DFT results

| Compound | Symmetry | Theory | Result |
|---|---|---|---|
| C13H10BrN3O2 | P-1, triclinic | r2SCAN+rVV10 | computed direct band gap 3.23 eV |
| Cs3SbSe3 | P2_13, cubic | r2SCAN+rVV10 | electron density-of-states effective mass 11 m₀; N_c at room temperature 9.2e+20 cm⁻³; energy separation between the two lowest conduction bands 0.00 eV; hole effective mass m_h* 12 m₀; m_dh* 14 m₀; 300 K effective density of valence-band states N_V 1.3e+21 cm⁻³ |
| Sc2Rh5SnSi2 | P4/mbm, tetragonal | r²SCAN | Sn 5p electron count per atom (filled states) 2.7; Sn 5p-band center vs. E_F (occupied states) -3.97 eV; Si 3p electron count per atom (filled states) 2.7; Si 3p-band center vs. E_F (occupied states) -4.85 eV |
| C30H22Cl2N2O4Pt | P-1, triclinic | r2SCAN+rVV10 | electron band mass 5.40 m₀ |
| LuRe2 | P63/mmc | r²SCAN | mean atomic volume 17.9 A^3/atom |
| Ti6FeSi2 | P-62m, hexagonal | r²SCAN | bulk modulus B 146 GPa |
| La9ScSn2 | P4/mmm | r²SCAN | computed electronic band gap E_g with SOC included 0.00 eV |
| La8Ge3SbTe4 | R-3m, rhombohedral | r2SCAN+rVV10 | Sb quadrupolar coupling constant C_Q (absolute value) 30.7 MHz; highest-frequency Sb NQR line 9.22 MHz |